Calculated properties

P42/nmc-phase ZrO2 whose cation sites are 3.12% Sr and whose O sites are 1.56% vacant, the vacancies compensating the dopant, clamped to the polar phase's (111) plane at -3% biaxial strain, in its own lowest orientation, one quasi-random Zr31SrO63 cell by LDA (remark: the same calculation in r2SCAN+rVV10 missed its lab check; the tetragonal cell is distorted, and is tetragonal only on average; linear only in small fields) → tr(ε^S)/3 (static, relative) 41.8, static εzz at fixed strain, z along the film normal and the fourfold axis at about 55° to z 58.2, lowest eigenvalue of the clamped static dielectric tensor 19.0, intermediate principal component of the static permittivity tensor (clamped) 30.5, maximum principal static dielectric constant, strain-clamped 75.8
gaseous SbH2(NH2), name: amidodihydridoantimony by ωB97M-V//ωB97X-D3(BJ) (remark: not checked against measurements) → vertical IP 9.57 eV, adiabatic ionization energy (AIE) 8.56 eV